First-principles data

r2SCAN with spin-orbit coupling run on WCdKTe2Cl3 (space group P3) finished: Eg (r2SCAN+SOC) = 0.89 eV
r2SCAN with spin-orbit coupling run on CsPbF3 (space group R3c) finished: Eg (r2SCAN+SOC) = 3.13 eV
r2SCAN with spin-orbit coupling run on TiBi2O5 (space group Cmc21) finished: Eg (r2SCAN+SOC) = 2.91 eV